Within DFT-PBEsol, a substitutional sodium impurity at the lithium site (Na$_\text{Li}$) in Li$_2$TlBiCl$_6$ [No. 148] (1 in 6) is found to have a substitutional energy of 0.10 eV.
TiNbMoAl [No. 99] was studied in DFT-HSE06, where its DOS within ~0.4 eV of E$_F$ equals 0.373 states/eV per atom.
Within DFT-r2SCAN, a substitutional silver impurity at the platinum site (Ag$_\text{Pt}$) in LaPtPdIn [No. 187] (1 in 8) is found to have an a-axis lattice constant of 4.659 Å, a c of 9.454 Å, a mean dopant–neighbour distance over the 11 closest atoms of 3.068 Å and a volumetric strain based on volume per atom of 0.576 %.
Ti$_2$NiPtGe$_2$ [No. 115] was studied in vdW-DF3-opt2, where its volume per atom equals 16.2 Å3/atom.
Within DFT-HSE06, a neutral tantalum vacancy defect (Vac$_\text{Ta}$) (next to 5 Al, 7 Cu, 3 Ta and 1 W) in Ta$_3$WCu$_4$Al$_4$ [No. 8] (36-atom cell, from the pure elements) (remark: doubtful: it includes the strain energy of another functional's geometry) is found to have an E$_{form}$ of 3.85 eV.
Within SevenNet-0 (machine-learned potential), a neutral Zr-on-Si antisite (site 4 of 4) in Zr3NbSi4C8 [Pm] (32-atom cell, from the pure elements) is found to have an E$_{form}$ of 0.19 eV.
The (010) surface of Ta2Mo2C3 [C2/m] (6.2 Å film) was studied in DFT-HSE06, where its DOS within ~0.2 eV of E$_F$ equals 0.435 states/eV per atom.
A neutral aluminum-on-niobium antisite (Al$_\text{Nb}$) in Ta$_2$NbAl$_9$ [No. 139] (48-atom cell, from the pure elements) was studied in DFT-PBEsol, where its E$_{form}$ equals 3.12 eV.
ScGe$_2$BiTe$_5$ [No. 160] was studied in r2SCAN+rVV10, where its DOS within ~0.4 eV of E$_F$ equals 0.209 states/eV per atom.
The (100) face of Cd$_4$ZnS$_4$Te [No. 119] (6.2 Å film) was studied in DFT-r2SCAN (remark: doubtful: the cells may differ in a second way, such as a distortion that only some of them made, so their differences needn't come from the stated change), where its surface energy γ equals 0.43 J/m².
Within DFT-r2SCAN, the (110) surface of YScAgCu [P4mm] (7.2 Å film) is found to have a DOS within ~0.2 eV of E$_F$ of 0.822 states/eV per atom.
Within DFT-r2SCAN, a neutral copper-on-aluminum antisite (Cu$_\text{Al}$) (site 1 of 6) in Ru$_2$Ni$_3$CuAl$_6$ [No. 99] (48-atom cell, from the pure elements) (remark: doubtful) is found to have an E$_{form}$ of 2.45 eV.
Within DFT-r2SCAN, a neutral Zn-on-Ir antisite in IrAg2Zn5 [C2/m] (32-atom cell) is found to have a DOS within ~0.4 eV of E$_F$ of 0.281 states/eV per atom.
A substitutional bromine impurity at the sulfur site (Br$_\text{S}$) (site 3 of 4) in In$_5$S$_7$ [No. 12] (1 in 21) was studied in MS1, where its DOS within ~0.4 eV of E$_F$ equals 0.176 states/eV per atom.
Within DD-r2SCANH, LuAlO3 [Imma] is found to have a calculated largest gap near E$_F$ of 7.508 eV and a calculated energy gap between occupied and unoccupied states of 7.508 eV.
Within MACE-MPA-0 (machine-learned potential), YScPd [No. 62] is found to have a formation energy per atom of -0.66 eV per atom.
A film, in (11$\bar{2}$0) orientation, of LaIrAs$_2$ (about 10 Å thick (on the ordered crystal's own axes), with Pr for the outermost La) was studied in DFT-PBEsol, where its work function equals 3.90 eV.
Within DFT-PBEsol, Ba$_4$CuAu$_3$As$_4$ [No. 44] is found to have a volume per atom of 26.3 Å3/atom.
Within DFT-PBEsol, Ba$_2$Mg$_6$Si$_3$ [No. 189] is found to have a DOS within ~0.4 eV of E$_F$ of 0.400 states/eV per atom.
Within DFT-r2SCAN, Ir$_2$Zn$_2$B [No. 127] is found to have a formation energy per atom of -0.30 eV per atom.
Within DFT-PBEsol, CaMg$_3$F$_8$ [No. 71] is found to have a volume per atom of 12.1 Å3/atom.
Within DFT-PBEsol, a substitutional platinum impurity at the germanium site (Pt$_\text{Ge}$) in α-cristobalite germanium(IV) oxide [No. 92] (1 in 8) is found to have a substitutional energy of 5.99 eV.
Within DFT-HSE06, NbPdGa [I4mm] is found to have a DOS within ~0.2 eV of E$_F$ of 0.322 states/eV per atom and a mean magnitude of the group velocity on the Fermi surface of 6.032 10⁵ m/s.
Within DFT-r2SCAN, a neutral titanium-on-niobium antisite (Ti$_\text{Nb}$) (site 2 of 5) in TiNb$_{14}$Al [No. 123] (32-atom cell) is found to have an average displacement of first-nearest-neighbor atoms away from the defect site of 0.010 Å and a max. displacement of host atoms of 0.051 Å.
The (11$\bar{2}$0) face of Ti$_2$Mo$_3$ [No. 166] (13.2 Å film) was studied in DFT-PBEsol, where its DOS within ~0.2 eV of E$_F$ equals 1.018 states/eV per atom.
The (10-10) surface of Sr3P2 [P-3m1] (17.6 Å film) was studied in mBEEF (remark: doubtful: it includes the strain energy of another functional's geometry), where its surface energy γ equals 1.08 J/m².
Sc3PdGa2 [P4/mmm] was studied in DFT-PBEsol, where its incompressibility equals 96 GPa.
Within N12-SX, Pb$_4$S$_3$Se [No. 11] is found to have a calculated VBM–CBM gap of 1.01 eV.
Tl2InWO3F3 [R3] was studied in DFT-PBEsol, where its volume per atom equals 18.5 Å3/atom.
Within DFT-r2SCAN, a neutral K antisite on the Rb site in tetragonal ordered Rb₀.₅K₀.₅MgBi [P4mm, #99] (24-atom simulation cell) is found to have an average displacement of first-nearest-neighbor atoms away from the defect site of -0.008 Å and a max. displacement of host atoms of 0.017 Å.
Within DFT-PBEsol, the (0001) face of Au$_5$In$_2$Sb$_2$ [No. 164] (13.6 Å film) is found to have a surface energy γ of 1.03 J/m².
Within DFT-r2SCAN, the (010) face of TaMo [No. 12] (6.8 Å film) is found to have a work function of 4.75 eV.